When a surface Mo atom (bonded to O and 10 Mo, and to C of the adsorbate; 1.1 Å below the adsorbate-free surface's top heavy atom) beside intact adsorbed MeCHO on p(2×1)-O/Mo(110) (0.5 ML, threefold hollow) (coverage 0.89 per nm²) is calculated with r²SCAN+rVV10, the bond length Mo-O is 2.05 Å, the shortest bond length Mo-Mo is 2.59 Å, the longest bond length Mo-Mo is 3.25 Å and the bond length Mo-C (to the adsorbate) is 2.69 Å.